Calculated properties

Q: What does TM give for Pb3SeSn2Te4 (R-3m) (remark: doubtful: the gap is so narrow that the bands may be inverted)?
A: The mean electron effective mass is 0.13 m_e.

Q: What does DFT (LDA) give for GeO8Sc4 (C2/m)?
A: The mean electron effective mass is 0.83 m_e.

Task: estimate the DFT-PBEsol result for BaPO3 (R3m).
Answer: mean electron effective mass 1.49 m_e

Task: estimate the HSE12 result for Ag2HgGeS4 (I-42m).
Answer: mean electron effective mass 0.17 m_e